| Crystal | Symmetry | Method | Shear modulus [GPa] | Young's modulus [GPa] |
|---|---|---|---|---|
| GdVO4 | I41/amd | r2SCAN | 49 | 130 |